BaSr2Cu6Al3 [C2/m] / PBEsol / max. Γ phonon freq. (computed cell): 326.5 cm-1 / mixing energy relative to BaCu2Al and SrCu2Al in the R-3m structure: 2.296 meV atom⁻¹
BaHBrCl [Pm] / r2SCAN+D4 / max. Γ phonon freq. (computed cell): 4350 cm-1
GaB3Sb4 [Pmm2] / SevenNet-l3i5 (machine-learned potential) / max. Γ phonon freq. (computed cell): 494.3 cm-1
Nb5Re [P4/mmm] / MACE-MPA-0 (machine-learned potential) / max. Γ phonon freq. (computed cell): 241.1 cm-1
GaAlPSb [P2221] / HSE06 / max. Γ phonon freq. (computed cell): 389.6 cm-1
NbPt3 [Fmmm] / PET-MAD-S 1.6 (machine-learned potential) / max. Γ phonon freq. (computed cell): 181.2 cm-1
CuAgAl2Br8 [C2] / r²SCAN / max. Γ phonon freq. (computed cell): 406.0 cm-1
Ni3Ag [Pmm2] / r²SCAN (remark: doubtful) / max. Γ phonon freq. (computed cell): 297.3 cm-1
GaAlTe2Se [Cc] / PBEsol / max. Γ phonon freq. (computed cell): 383.4 cm-1 / mixing energy relative to GaAlSe3 and GaAlTe3 in the Cc structure: 3.413 meV atom⁻¹
KAgNaIrH6 [F-43m] / PET-MAD-S 1.6 (machine-learned potential) / max. Γ phonon freq. (computed cell): 2144 cm-1
KRbMg3GeP4 [P2] / r²SCAN / max. Γ phonon freq. (computed cell): 381.4 cm-1 / mixing energy relative to Rb2Mg3GeP4 and K2Mg3GeP4 in the C222 structure: 0.496 meV atom⁻¹
SiSn [C2/c] / HSE06 / max. Γ phonon freq. (computed cell): 482.8 cm-1
In2OTe2 [I41md] / PBEsol / max. Γ phonon freq. (computed cell): 653.1 cm-1
manganese sulfide [Cmc21] / r²SCAN / max. Γ phonon freq. (computed cell): 313.0 cm-1 / maximum local spin moment: 4.277 μ_B; vs expt.: MnS (α, Fm-3m): ordered moment 5 μB (for Mn, 4.2 K)
MgO2 [Pnnm] / HSE06 / max. Γ phonon freq. (computed cell): 1000 cm-1
In4Sn4BiSb3 [P-43m] / r²SCAN / max. Γ phonon freq. (computed cell): 102.9 cm-1
Mg2NiO3 [Immm], -0.5% uniaxial strain along [100] / PBEsol / max. Γ phonon freq. (computed cell): 540.5 cm-1 / maximum local spin moment: 1.450 μ_B / strain energy: 0.207 meV atom⁻¹ / σ (uniaxial, tension positive): -1.454 GPa
InGeScTe3 [C2] / r²SCAN / max. Γ phonon freq. (computed cell): 215.8 cm-1
stannite Ag2ZnGeSe4 / PBEsol / max. Γ phonon freq. (computed cell): 263.9 cm-1
magnesium selenide [I-4m2] / HSE06 / max. Γ phonon freq. (computed cell): 305.0 cm-1
Ga3AlSb3As [Cm] / HSE06 / max. Γ phonon freq. (computed cell): 336.4 cm-1
InGaBi2S2 [Cm] / r2SCAN+D3(BJ) / max. Γ phonon freq. (computed cell): 293.8 cm-1 / mixing energy relative to InBiS and GaBiS in the C2/m structure: 4.252 meV atom⁻¹
ZnCdTe2 [Cm] / HSE06 / max. Γ phonon freq. (computed cell): 172.2 cm-1
GaIn3As2PSb [Pm] / r²SCAN / max. Γ phonon freq. (computed cell): 300.9 cm-1